Simulation summary

With HSE06 band edges on the r2SCAN+rVV10 line-up, we obtain for a shorted capacitor of wurtzite Al0.75Y0.25N (0001) between N-ended HfN(111) electrodes (8 cation planes thick, ordered alloy with zigzag chains of the rarer cation, rock-salt HfN strained to fit the film, abrupt single-domain model) (remark: this method missed its lab check; an electrode reconstructed) an electron barrier Φ<sub>e</sub> at the interface with negative bound polarization charge of 2.54 eV, an n-type SBH (polarization into the interface) of 1.74 eV, a Schottky barrier for holes Φ<sub>Bp</sub> (P away from the contact) of 1.54 eV and a p-type Schottky barrier with polarisation pointing towards the interface of 2.34 eV. With GGA-PBEsol, we obtain for the band of the O-H stretch of weakly hydrogen-bonded OH bonded to Si (one mode per cell) on amorphous Si<sub>2</sub>N<sub>2</sub>O surface carrying 1.7 × 10¹⁴ NH<sub>2</sub>, 3.4 × 10¹⁴ OH and 3.4 × 10¹⁴ NH per cm² (1.2 nm² surface cell) (remark: such values missed their lab check in r2SCAN+rVV10; one small patch, and a learned potential made the glass) a harmonic frequency of 3457 cm-1. Calculations on the gas-phase dissociative ionization e⁻ + InMe3(NCMe) → InMe3⁺ + MeCN + 2 e⁻ (NCMe: acetonitrile) with CCSD(T)//ωB97X-D3(BJ) (remark: not checked against measurements) yield a reaction threshold energy from thermochemistry at 0 K of 8.57 eV. Calculations on thermally activated ALD of HfSi on the (210) plane of HfSi terminated by silicon (cell edges a > c > b), dosing HfBr<sub>4</sub> and then SiH<sub>3</sub>Cl (doses: 10 Pa for 2 s then 100 Pa for 10 s, with 5 s purges) with a mean-field microkinetic model on r2SCAN+rVV10//rev-vdW-DF2 (worse than guessing on published processes) (remark: this model missed its lab check; no growth of HfSi; that may be false, as this functional puts deposition too far uphill) yield a net per-cycle Hf growth at 400 °C of 0.00 atoms/nm² and a net per-cycle Si growth at 400 °C of 0.00 atoms/nm². Calculations on the complex formed by P incorporated on the N sublattice and Mn incorporated on the Ga sublattice in α-gallium nitride (charge 0, spin 2, about C3v symmetry, nucleus: Ga with 3 N at 1.93 to 1.94 Å and 1 P at 2.24 Å, 3.74 Å from the atom with the most spin, mean of 3 alike) with r2SCAN on HSE06 geometries (remark: the isotropic part lacks core polarization; in a test radical the isotropic part was over 25% off the all-electron value) yield an isotropic hyperfine parameter a(⁶⁹Ga) of 15.4 MHz and an axial hyperfine coupling constant b of ⁶⁹Ga (with A∥ = a + 2b) of 1.45 MHz. With HSE, we obtain for C_Hf point defect close to the interface of amorphous HfO<sub>2</sub> on amorphous InGaZn<sub>4</sub>O<sub>7</sub> (within a-HfO<sub>2</sub>, 1.2 Å beyond interface 1, first shell of 5 O) (remark: one site in one model; this method missed its lab check) an isotropic 17O hyperfine splitting constant of the atom bearing the most spin density, in the +1 charge state of -43.4 MHz. With DFT-LDA, we obtain for parallel-stacked bilayer MgBr<sub>2</sub> in the AbC BcA configuration (stacking sequence read from the bottom up, capital letters denote anions) (remark: not checked against measurements) a relative stacking energy (AbC AbC taken as zero) of 1.77 meV per unit cell, a distance from the top atomic plane of the lower layer to the bottom atomic plane of the upper layer of 3.151 Å, an interlayer shear mode of rigid layers of 14.4 cm-1 and a rigid-layer LBM frequency of 31.8 cm-1. Calculations on a C atom (in C8H26N4Sn; bonded to 3 H and N; one of 8 alike) of reacted Sn(NMe2)4 (turned into C8H26N4Sn (with H2 from the slab, on Ge)) on Si0.5Ge0.5(100), with OH on each dimer's Si and H on its Ge, on alternate sides of the row (coverage 0.82 per nm²) with PBEsol ΔSCF on r2SCAN+rVV10 geometries (remark: not checked against measurements; one random arrangement of the alloy; other products may be lower) yield a C 1s XPS peak shift in binding energy, referenced to the C site bonded to 3 H and N in the gas-phase TDMASn precursor of -0.94 eV. Calculations on silicon at the Σ3 (111) coherent twin boundary with a [1-10] tilt axis in fcc aluminum (substitutional (Al replaced), solute loading 2.89 atoms per nm²) with LAK + Landauer transport (remark: the same calculation in r2SCAN missed its lab check on pure metals' clean boundaries; the solute hardly binds there; the solute's site lies off the boundary plane; may not be converged) yield an added area-specific resistance vs. the undoped boundary of 0.094 fΩ m², an area-specific resistance of 0.228 fΩ m², a mean reflection coefficient for electrons of 23.9 % and a conductance per area from the Landauer formula of 1.046 ×10¹⁵ S/m². With HSE, we obtain for the complex formed by Ti incorporated on the Hf sublattice and Al incorporated on the Hf sublattice in HfZrO<sub>4</sub> (HZO) in Pc (polar orthorhombic phase, Hf and Zr in alternate (001) planes, charge -2, spin 1/2, about C1 symmetry, nucleus: Ti with 6 O at 1.98 to 2.19 Å, part of the defect and with the most spin) (remark: transition-metal guests' couplings missed their lab check; the orbital term is left out, and may be large) a ⁴⁷Ti anisotropic hyperfine coupling b (A∥ = a + 2b) of 16.3 MHz. With r²SCAN, we obtain for the complex formed by a P-on-In antisite defect and a P-on-In antisite defect in cubic indium phosphide in F-43m (net charge -2 e) (remark: such values missed their lab check, which had only other elements; one k-point can split like atoms by about 0.3 eV) an initial-state In 3d core-level shift (ΔBE) from pristine bulk for one atom in the shell 4.8 Å from the defect center, ranked 2nd of the shell's 3 site classes by decreasing value of -0.28 eV, an initial-state In 3d core-level binding-energy shift relative to the perfect crystal (single atom 4.8 Å from the defect center, highest value among 3 inequivalent sites at that distance) of -0.01 eV, an initial-state P 2p core-level binding energy shift relative to the pristine crystal for an atom 4.9 Å from the defect center of -0.37 eV, an initial-state P 2p core-level binding energy shift relative to the pristine crystal for an atom 5.3 Å from the defect center of -0.95 eV, an In 3d ΔBE (initial state, defective minus perfect crystal, 2-atom average at 6.4 Å from the defect center) of -0.60 eV and an initial-state In 3d core-level binding energy shift relative to the pristine crystal for an atom 6.5 Å from the defect center of -0.59 eV. Calculations on the complex formed by Zr incorporated on the Si sublattice and Al incorporated on the Si sublattice in quartz (silica) in P3<sub>2</sub>21 (charge 0, spin 1/2, about C1 symmetry, nucleus: O with 1 Al at 1.80 Å and 1 Zr at 2.03 Å, with the most spin) with DD-PBE0 on HSE06 geometries (remark: HSE06, which gave the structure, may spread the hole too far) yield a ¹⁷O isotropic hyperfine coupling constant of -55.6 MHz, a ¹⁷O anisotropic hfi parameter (A∥ − a)/2 of -122 MHz, a quadrupolar coupling constant χ of oxygen-17 of -14.7 MHz and an integrated spin magnetization in the atom's Voronoi volume of 0.828 electrons.